Computed values

RPBE run on Al2Ga2Mn3(112) surface (C2/m, monoclinic) (remark: on (112), next to Mn) finished: dissociative chemisorption energy of H2 with fragments on neighbouring sites at the RPBE level = -0.53 eV
RPBE run on Bi2PdSr(101) surface (P4/nmm, tetragonal) (remark: on (101), next to Pd and Sr) finished: dissociative chemisorption energy of H2 with fragments on neighbouring sites at the RPBE level = 0.42 eV
RPBE run on ZnCuMg(211) surface (Imma, orthorhombic) (remark: on (211), next to Cu and Zn) finished: dissociative chemisorption energy of H2 with fragments on neighbouring sites at the RPBE level = -0.02 eV
RPBE run on RhCaH2(101) surface (P4/mmm, tetragonal) (remark: on the CaRhH side of (101), next to Rh) finished: dissociative chemisorption energy of H2 with fragments on neighbouring sites at the RPBE level = -0.82 eV